[r2SCAN-D4//rev-vdW-DF2] solid Ir(C5Me5)(C6H6), molecular crystal, space group P-1, 4 formula units per primitive cell (remark: the same calculation in rev-vdW-DF2 missed its lab check on differences between like compounds): static sublimation energy without vibrational contributions = 92.3 kJ mol⁻¹, subl. enthalpy (298 K, ΔE_static − 2RT approximation) = 87.3 kJ mol⁻¹, D4 London dispersion contribution to the sublimation energy (no vibrations) = 66.9 kJ mol⁻¹
[r2SCAN-D4//rev-vdW-DF2] sublimation Zn2(C8H18NO)2(Et)2(s) → Zn2(C8H18NO)2(Et)2(g) (C8H18NO has SMILES CC(CN(C)C)C(C)(C)[O-]), 2 formula units per primitive cell of the P21/c molecular crystal (remark: the same calculation in rev-vdW-DF2 missed its lab check on differences between like compounds): static sublimation energy without vibrational contributions = 122.1 kJ mol⁻¹, enthalpy of sublimation at 298 K = 118.8 kJ mol⁻¹, D4 London dispersion contribution to the sublimation energy (no vibrations) = 86.4 kJ mol⁻¹
[rev-vdW-DF2] solid Mo(C7H7O2)(allyl)(CO)2 (C7H7O2 has SMILES COC([O-])=C1C=CC=C1), 4 formula units per primitive cell of the C2/c molecular crystal (remark: this method missed its lab check on differences between like compounds; this functional's sublimation energies depend on the pseudopotentials): static sublimation energy without vibrational contributions = 119.0 kJ mol⁻¹, subl. enthalpy (298 K, ΔE_static − 2RT approximation) = 114.1 kJ mol⁻¹, negative of the intermolecular lattice energy = 130.8 kJ mol⁻¹, negative of the monomer deformation energy in the crystal (−E_def) = -11.8 kJ mol⁻¹
[rev-vdW-DF2] the sublimation 1/2 In2(OtBu)6(s) → InC12H27O3(g), molecular crystal, space group P-1, 1 formula unit per primitive cell, an ordered model of a disordered crystal (remark: this method missed its lab check on differences between like compounds; this functional's sublimation energies depend on the pseudopotentials): static sublimation energy without vibrational contributions = 174.6 kJ mol⁻¹, enthalpy of sublimation at 298 K = 169.7 kJ mol⁻¹
[r2SCAN-D4//rev-vdW-DF2] sublimation 1/4 Zn4(OCH2tBu)4(Et)4(s) → ZnC7H16O(g), 2 formula units per primitive cell of the P42/n molecular crystal (remark: the same calculation in rev-vdW-DF2 missed its lab check on differences between like compounds): static sublimation energy without vibrational contributions = 160.0 kJ mol⁻¹, enthalpy of sublimation at 298 K = 155.4 kJ mol⁻¹
[PBE0-D4//rev-vdW-DF2] sublimation Y2(C5H4Me)4(OiPr)2(s) → Y2(C5H4Me)4(OiPr)2(g), 2 formula units per primitive cell of the P21/c molecular crystal (remark: the same calculation in rev-vdW-DF2 missed its lab check on differences between like compounds): static sublimation energy without vibrational contributions = 147.9 kJ mol⁻¹, subl. enthalpy (298 K, ΔE_static − 2RT approximation) = 142.9 kJ mol⁻¹, D4 London dispersion contribution to the sublimation energy (no vibrations) = 151.2 kJ mol⁻¹
[PBE0-D4//rev-vdW-DF2] solid Rh(C6H10)(C5H5) (C6H10 has SMILES C=C(C)C(=C)C), molecular solid in P21/c, primitive cell of 4 formula units, assumed to pack like the corresponding cobalt compound (remark: the same calculation in rev-vdW-DF2 missed its lab check on differences between like compounds): static sublimation energy without vibrational contributions = 84.7 kJ mol⁻¹, subl. enthalpy (298 K, ΔE_static − 2RT approximation) = 79.7 kJ mol⁻¹, D4 London dispersion contribution to the sublimation energy (no vibrations) = 89.2 kJ mol⁻¹
[rev-vdW-DF2] solid Hf(mmp)2(OtBu)2, molecular crystal, space group P212121, 4 formula units per primitive cell, an ordered model of a disordered crystal (remark: this method missed its lab check on differences between like compounds; this functional's sublimation energies depend on the pseudopotentials): static sublimation energy without vibrational contributions = 130.7 kJ mol⁻¹, subl. enthalpy (298 K, ΔE_static − 2RT approximation) = 125.7 kJ mol⁻¹, negative of the intermolecular lattice energy = 141.0 kJ mol⁻¹, negative of the monomer deformation energy in the crystal (−E_def) = -10.3 kJ mol⁻¹
[r2SCAN+rVV10//rev-vdW-DF2] solid GeH4, molecular crystal, space group P212121, 4 formula units per primitive cell (remark: the same calculation in rev-vdW-DF2 missed its lab check on differences between like compounds): static sublimation energy without vibrational contributions = 19.8 kJ mol⁻¹, enthalpy of sublimation at 298 K = 15.1 kJ mol⁻¹